| compound | system | functional | remark | result |
|---|---|---|---|---|
| amorphous In-Ga oxide (In:Ga = 1:2) | O atom (bonded to 1 In and 2 Ga; 3.94 Å from the defect) at an O vacancy holding one H (charge +1; as H on metal; the missing O was bonded to 3 Ga; nearest metals Ga at 1.9 Å, Ga at 1.9 Å, Ga at 2.6 Å, In at 3.2 Å and Ga at 3.3 Å) | HSE06 on r2SCAN geometries | such values missed their lab check; a learned potential made the glass | nuclear quadrupole coupling constant C_Q of ¹⁷O 5.83 MHz |
| In-Ga-O in the amorphous phase (In:Ga at. ratio 2:1) | O atom (bonded to 2 In and 1 Ga at 1.86 to 2.17 Å), pristine structure from quench run 3 | HSE06 on r2SCAN geometries | such values missed their lab check; a learned potential made the glass | nuclear quadrupole coupling constant C_Q of ¹⁷O -4.56 MHz |
| a-In–Ga–Zn–O with cation ratio In:Ga:Zn = 5:1:6 | O atom (bonded to 1 In, 1 Ga and 2 Zn at 1.86 to 2.25 Å), pristine structure from quench run 7 | HSE06 on r2SCAN geometries | such values missed their lab check; a learned potential made the glass; the sign means little, as η is near 1 | nuclear quadrupole coupling constant C_Q of ¹⁷O 3.86 MHz |
| In-Ga-O in the amorphous phase (In:Ga at. ratio 1:5) | O atom (bonded to 1 In and 2 Ga; 3.68 Å from the defect) at an O vacancy (charge 0; the missing O was bonded to 3 Ga; nearest metals Ga at 1.5 Å, Ga at 2.0 Å, Ga at 2.1 Å, In at 3.5 Å and Ga at 3.7 Å) | r2SCAN meta-GGA | such values missed their lab check; a learned potential made the glass | nuclear quadrupole coupling constant C_Q of ¹⁷O 5.36 MHz; electric-field-gradient (EFG) asymmetry η 0.14 |
| In-Ga-O in the amorphous phase (In:Ga at. ratio 1:1) | O atom (bonded to 2 In and 1 Ga at 1.83 to 2.11 Å), pristine structure from quench run 8 | r2SCAN meta-GGA | such values missed their lab check; a learned potential made the glass | nuclear quadrupole coupling constant C_Q of ¹⁷O 5.48 MHz; electric-field-gradient (EFG) asymmetry η 0.19 |
| a-In–Ga–Zn–O with cation ratio In:Ga:Zn = 2:1:3 | O atom (bonded to 4 In; 3.20 Å from the defect) at an O vacancy (charge +2; the missing O was bonded to 3 In and 1 Zn; nearest metals Zn at 2.1 Å, In at 2.2 Å, In at 2.4 Å, In at 2.6 Å and In at 3.5 Å) | HSE06 on r2SCAN geometries | such values missed their lab check; a learned potential made the glass; includes a lasting rearrangement of the glass | nuclear quadrupole coupling constant C_Q of ¹⁷O -2.55 MHz |
| Ga-Zn-O in the amorphous phase (Ga:Zn at. ratio 1:2) | O atom (bonded to 2 Ga and 2 Zn; 3.70 Å from the defect) at an O vacancy (charge +2; the missing O was bonded to 1 Ga and 3 Zn; nearest metals Ga at 1.8 Å, Zn at 2.2 Å, Zn at 2.3 Å, Zn at 2.3 Å and Zn at 3.1 Å) | HSE06 on r2SCAN geometries | such values missed their lab check; a learned potential made the glass | nuclear quadrupole coupling constant C_Q of ¹⁷O 1.54 MHz |
| a-In–Ga–Zn–O with cation ratio In:Ga:Zn = 2:1:2 | O atom (bonded to 1 In and 2 Ga; 3.24 Å from the defect) at an O vacancy (charge +2; the missing O was bonded to 2 In, 1 Ga and 1 Zn; nearest metals Ga at 1.6 Å, Zn at 1.9 Å, In at 2.5 Å, In at 2.7 Å and In at 3.3 Å) | r2SCAN meta-GGA | such values missed their lab check; a learned potential made the glass; includes a lasting rearrangement of the glass | nuclear quadrupole coupling constant C_Q of ¹⁷O 6.01 MHz; electric-field-gradient (EFG) asymmetry η 0.41 |
| a-In–Ga–Zn–O with cation ratio In:Ga:Zn = 3:1:1 | O atom (bonded to 4 In at 2.16 to 2.35 Å), pristine structure from quench run 8 | r2SCAN meta-GGA | such values missed their lab check; a learned potential made the glass | nuclear quadrupole coupling constant C_Q of ¹⁷O 3.26 MHz; electric-field-gradient (EFG) asymmetry η 0.36 |
| Ga-Zn-O in the amorphous phase (Ga:Zn at. ratio 2:1) | O atom (bonded to 2 Ga and 1 Zn at 1.83 to 1.96 Å), pristine structure from quench run 7 | HSE06 on r2SCAN geometries | such values missed their lab check; a learned potential made the glass | nuclear quadrupole coupling constant C_Q of ¹⁷O 6.07 MHz |
| Ga-Zn-O in the amorphous phase (Ga:Zn at. ratio 1:1) | O atom (bonded to 2 Ga and 1 Zn at 1.82 to 1.95 Å), pristine structure from quench run 3 | HSE06 on r2SCAN geometries | such values missed their lab check; a learned potential made the glass | nuclear quadrupole coupling constant C_Q of ¹⁷O 4.17 MHz |
| amorphous In-Ga-Zn oxide (In:Ga:Zn = 1:1:2) | O atom (bonded to 2 In and 1 Ga at 1.88 to 2.10 Å), defect-free, quenched sample 8 | r2SCAN meta-GGA | such values missed their lab check; a learned potential made the glass | nuclear quadrupole coupling constant C_Q of ¹⁷O 3.91 MHz; electric-field-gradient (EFG) asymmetry η 0.76 |
| In-Zn-O in the amorphous phase (In:Zn at. ratio 2:1) | O atom (bonded to 4 In at 2.10 to 2.19 Å), pristine structure from quench run 7 | r2SCAN meta-GGA | such values missed their lab check; a learned potential made the glass | nuclear quadrupole coupling constant C_Q of ¹⁷O 1.60 MHz; electric-field-gradient (EFG) asymmetry η 0.81 |
| a-In–Ga–Zn–O with cation ratio In:Ga:Zn = 2:3:1 | O atom (bonded to 1 In and 3 Ga at 1.89 to 2.47 Å), pristine structure from quench run 3 | HSE06 on r2SCAN geometries | such values missed their lab check; a learned potential made the glass | nuclear quadrupole coupling constant C_Q of ¹⁷O -2.47 MHz |
| Ga-Zn-O in the amorphous phase (Ga:Zn at. ratio 1:5) | O atom (bonded to 4 Zn at 1.91 to 2.08 Å), pristine structure from quench run 5 | HSE06 on r2SCAN geometries | such values missed their lab check; a learned potential made the glass | nuclear quadrupole coupling constant C_Q of ¹⁷O -2.31 MHz |
| a-In–Ga–Zn–O with cation ratio In:Ga:Zn = 5:1:3 | O atom (bonded to 2 In and 2 Zn; 2.51 Å from the defect) at an O vacancy with one H 2.4 Å away (charge -1; as H on metal; the missing O was bonded to 2 In, 1 Ga and 1 Zn; the metals nearest to the vacant site are In at 1.5 Å, In at 1.8 Å, Zn at 2.6 Å, Ga at 2.9 Å and Zn at 3.7 Å) | HSE06 on r2SCAN geometries | such values missed their lab check; a learned potential made the glass; it may ionize in a larger cell; metals trap two of the electrons, and in HSE06 such forms are almost never as stable as charge +1 | nuclear quadrupole coupling constant C_Q of ¹⁷O 2.02 MHz |
| In-Zn-O in the amorphous phase (In:Zn at. ratio 5:1) | O atom (bonded to 3 In and 1 Zn; 3.11 Å from the defect) at an O vacancy holding one H (charge +1; as H on metal; the missing O was bonded to 3 In; nearest metals In at 1.9 Å, In at 2.0 Å, In at 2.1 Å, Zn at 3.5 Å and In at 3.5 Å) | r2SCAN meta-GGA | such values missed their lab check; a learned potential made the glass | nuclear quadrupole coupling constant C_Q of ¹⁷O 1.05 MHz; electric-field-gradient (EFG) asymmetry η 0.31 |
| amorphous In-Zn oxide (In:Zn = 1:1) | O atom (bonded to 1 In and 3 Zn at 1.91 to 2.17 Å), defect-free, quenched sample 5 | HSE06 on r2SCAN geometries | such values missed their lab check; a learned potential made the glass | nuclear quadrupole coupling constant C_Q of ¹⁷O 1.82 MHz |
| amorphous Ga-Zn oxide (Ga:Zn = 5:1) | O atom (bonded to 2 Ga and 1 Zn; 2.68 Å from the defect) at an O vacancy (charge 0; the missing O was bonded to 3 Ga; nearest metals Ga at 1.6 Å, Ga at 1.7 Å, Ga at 2.3 Å, Ga at 3.2 Å and Ga at 3.3 Å) | r2SCAN meta-GGA | such values missed their lab check; a learned potential made the glass; includes a lasting rearrangement of the glass | nuclear quadrupole coupling constant C_Q of ¹⁷O 6.24 MHz; electric-field-gradient (EFG) asymmetry η 0.50 |
| In-Zn-O in the amorphous phase (In:Zn at. ratio 1:2) | O atom (bonded to 2 In and 2 Zn; 2.60 Å from the defect) at an O vacancy holding two H (charge 0; as two H on metals; the missing O was bonded to 1 In and 3 Zn; nearest metals Zn at 1.8 Å, In at 1.8 Å, Zn at 2.2 Å, Zn at 2.7 Å and In at 3.2 Å) | HSE06 on r2SCAN geometries | such values missed their lab check; a learned potential made the glass | nuclear quadrupole coupling constant C_Q of ¹⁷O -1.66 MHz |
| amorphous In-Ga-Zn oxide (In:Ga:Zn = 1:3:2) | O atom (bonded to 3 Ga; 3.21 Å from the defect) at an O vacancy with one H 2.5 Å away (charge -1; as H on metal; the missing O was bonded to 2 In, 1 Ga and 1 Zn; the metals nearest to the vacant site are In at 1.8 Å, In at 1.9 Å, Ga at 2.3 Å, Zn at 2.5 Å and Zn at 3.7 Å) | r2SCAN meta-GGA | such values missed their lab check; a learned potential made the glass; metals trap two of the electrons, and in HSE06 such forms are almost never as stable as charge +1 | nuclear quadrupole coupling constant C_Q of ¹⁷O 5.39 MHz; electric-field-gradient (EFG) asymmetry η 0.12 |
| a-In–Ga–Zn–O with cation ratio In:Ga:Zn = 1:4:1 | O atom (bonded to 3 Ga; 2.62 Å from the defect) at an O vacancy (charge +2; the missing O was bonded to 2 Ga and 1 Zn; nearest metals Ga at 1.6 Å, Ga at 2.4 Å, Zn at 2.7 Å, Ga at 3.0 Å and Ga at 3.5 Å) | r2SCAN meta-GGA | such values missed their lab check; a learned potential made the glass; includes a lasting rearrangement of the glass | nuclear quadrupole coupling constant C_Q of ¹⁷O 6.84 MHz; electric-field-gradient (EFG) asymmetry η 0.27 |
| In-Zn-O in the amorphous phase (In:Zn at. ratio 1:3) | O atom (bonded to 4 Zn; 3.81 Å from the defect) at an O vacancy holding two H (charge 0; as two H on metals; the missing O was bonded to 1 In and 3 Zn; nearest metals In at 2.0 Å, Zn at 2.1 Å, Zn at 2.1 Å, Zn at 2.3 Å and In at 3.3 Å) | r2SCAN meta-GGA | such values missed their lab check; a learned potential made the glass | nuclear quadrupole coupling constant C_Q of ¹⁷O 1.60 MHz; electric-field-gradient (EFG) asymmetry η 0.29 |
| a-In–Ga–Zn–O with cation ratio In:Ga:Zn = 10:1:1 | O atom (bonded to 2 In and 1 Ga at 1.82 to 2.14 Å), pristine structure from quench run 5 | HSE06 on r2SCAN geometries | such values missed their lab check; a learned potential made the glass | nuclear quadrupole coupling constant C_Q of ¹⁷O 3.59 MHz |
| amorphous In-Ga-Zn oxide (In:Ga:Zn = 4:1:1) | O atom (bonded to 2 In and 1 Ga; 3.68 Å from the defect) at interstitial H (charge -1; as a hydroxyl; nearest metals Zn at 2.4 Å, In at 2.6 Å, In at 2.7 Å, In at 3.0 Å and In at 3.3 Å) | HSE06 on r2SCAN geometries | such values missed their lab check; a learned potential made the glass; metals trap two of the electrons, and in HSE06 such forms are almost never as stable as charge +1; includes a lasting rearrangement of the glass | nuclear quadrupole coupling constant C_Q of ¹⁷O 4.62 MHz |
| amorphous In-Ga-Zn oxide (In:Ga:Zn = 1:2:1) | O atom (bonded to 1 In and 2 Ga; 3.83 Å from the defect) at an O vacancy holding two H (charge +2; as one H on metal and a hydroxyl; the missing O was bonded to 2 Ga and 1 Zn; nearest metals Ga at 1.6 Å, Zn at 2.7 Å, Ga at 2.8 Å, Ga at 2.8 Å and Ga at 3.1 Å) | r2SCAN meta-GGA | such values missed their lab check; a learned potential made the glass; the sign means little, as η is near 1 | nuclear quadrupole coupling constant C_Q of ¹⁷O 4.35 MHz; electric-field-gradient (EFG) asymmetry η 1 |
| amorphous In-Ga-Zn oxide (In:Ga:Zn = 4:2:3) | O atom (bonded to 1 In, 1 Ga and 1 Zn; 3.27 Å from the defect) at an O vacancy holding one H (charge -1; as H on metal; the missing O was bonded to 1 In, 1 Ga and 2 Zn; nearest metals Ga at 1.7 Å, Zn at 1.9 Å, Zn at 1.9 Å, In at 2.6 Å and Ga at 3.2 Å) | LAK on r2SCAN geometries | such values missed their lab check; a learned potential made the glass; metals trap two of the electrons, and in HSE06 such forms are almost never as stable as charge +1 | nuclear quadrupole coupling constant C_Q of ¹⁷O 4.09 MHz |
| In-Zn-O in the amorphous phase (In:Zn at. ratio 1:5) | O atom (bonded to 4 Zn; 2.99 Å from the defect) at an O vacancy (charge 0; the missing O was bonded to 1 In and 3 Zn; nearest metals Zn at 1.5 Å, Zn at 2.0 Å, Zn at 2.4 Å, In at 2.5 Å and Zn at 3.1 Å) | HSE06 on r2SCAN geometries | such values missed their lab check; a learned potential made the glass | nuclear quadrupole coupling constant C_Q of ¹⁷O 1.39 MHz |